When an In atom (with a share of the trapped electrons; neighbours O at 2.09, 2.23, 2.31 and 2.42 Å; nearest metal Zn at 2.79 Å; 1.69 Å from the defect) at an O vacancy holding one H (charge -1; as H on metal; the missing O was bonded to 2 In and 1 Zn; nearest metals Zn at 1.7 Å, In at 1.7 Å, In at 2.3 Å, Zn at 3.2 Å and In at 3.3 Å) in low-density a-InGaZnO₄ (ρ = 5.53 g/cm³) is calculated with DFT-r2SCAN (remark: a learned potential made the glass; metals trap two of the electrons, and in HSE06 such forms are almost never as stable as charge +1), the Δns in the atomic sphere relative to the same atom without the defect is 0.16.